DFT results

r2SCAN-D4//ωB97X-D3(BJ) gives the prereaction complex for the ligand exchange MoO2F2(g) + Al(CH3)2Cl(g) → MoO2ClF(g) + Al(CH3)2F(g) (calculated as a singlet) (remark: not checked against measurements) a ΔH(298 K) relative to separated reactants of -99.7 kJ/mol.
PW6B95-D3(BJ)//ωB97X-D3(BJ) gives the WH(O)2Cl···SiH3SiH2Cl product complex formed by gas-phase ligand exchange between WO2Cl2 and Si2H6 (calculated as a singlet) (remark: not checked against measurements) a ΔH(298 K) relative to separated reactants of 18.4 kJ/mol.
r2SCAN-D4//ωB97X-D3(BJ) predicts that an intermediate in the gas-phase ligand metathesis MoCl5 + AlI3 → MoCl4I + AlClI2 (doublet, with both the old and the new bonds) (remark: not checked against measurements) has a ΔH(298 K) relative to separated reactants of -87.3 kJ/mol.
r2SCAN-D4//ωB97X-D3(BJ) gives an intermediate of the gas-phase ligand exchange Al(CH3CH(CH3)O)(CH3)2 + BH3 → AlH(CH3CH(CH3)O)(CH3) + BH2CH3 (singlet, with both the reactant and the product bonds) (remark: not checked against measurements) a ΔH(298 K) relative to separated reactants of -139.5 kJ/mol.
PBE0-D3(BJ)//ωB97X-D3(BJ) predicts that the reactant complex of the gas-phase oxidative addition RhCp(CO) + HCl → RhHCpCl(CO) (singlet) (remark: not checked against measurements) has a ΔH(298 K) relative to separated reactants of -66.1 kJ/mol.
r2SCAN-D4//ωB97X-D3(BJ) predicts that the reactant complex of the gas-phase abstraction Ru(EtCp)2 + OH → Ru(cyclo[C(CH2CH2)CHCHCHCH])(EtCp) + H2O (calculated as a doublet) (remark: not checked against measurements) has a ΔH(298 K) relative to separated reactants of -57.2 kJ/mol.
r2SCAN-D4//ωB97X-D3(BJ) predicts that the reactant complex of the gas-phase reaction Si(CH3)3(NHSi(CH3)3) + Si(OH)(OSiH3)3 → Si(CH3)3(OSi(OSiH3)3) + Si(CH3)3(NH2) (singlet; second reactant: a molecular model of a lone silanol; surface modeled: silica) (remark: not checked against measurements) has a ΔH(298 K) relative to separated reactants of -44.8 kJ/mol.
ωB97M-V//ωB97X-D3(BJ) predicts that the MoF6···Si(NH2)4 reactant complex on the gas-phase pathway to Mo(NH2)F5 + SiF(NH2)3 (singlet; second reactant: a molecular model of an amino group; surface modeled: silicon nitride) (remark: not checked against measurements) has a ΔH(298 K) relative to separated reactants of -60.8 kJ/mol.
r2SCAN-D4//ωB97X-D3(BJ) predicts that the product complex of the gas-phase reaction SiCl3(CH2CH2CH3) + Si(OCH3)(OSiH3)3 → SiCl2(OCH3)(CH2CH2CH3) + SiCl(OSiH3)3 (singlet; second reactant: a molecular model of a methoxy group; surface modeled: silica) (remark: not checked against measurements) has a ΔH(298 K) relative to separated reactants of -31.6 kJ/mol.
PW6B95-D3(BJ)//ωB97X-D3(BJ) gives the MoH(O)2I···SiI(CH3)3 product complex formed by gas-phase ligand exchange between MoO2I2 and SiH(CH3)3 (calculated as a singlet) (remark: not checked against measurements) a ΔH(298 K) relative to separated reactants of 13.8 kJ/mol.
PW6B95-D3(BJ)//ωB97X-D3(BJ) predicts that the prereaction complex for the Si(OSiH3)3(OSiCl2(CH2CH2CH3)) + CH3Cl channel of the gas-phase SiCl3(CH2CH2CH3) + Si(OCH3)(OSiH3)3 reaction (singlet; second reactant: a molecular model of a methoxy group; surface modeled: silica) (remark: not checked against measurements) has a ΔH(298 K) relative to separated reactants of -31.4 kJ/mol.
ωB97M-V//ωB97X-D3(BJ) gives the reactant complex of the gas-phase protolysis MoH2Cp2 + HI → MoHCp2I + H2 (calculated as a singlet) (remark: not checked against measurements) a ΔH(298 K) relative to separated reactants of -27.5 kJ/mol.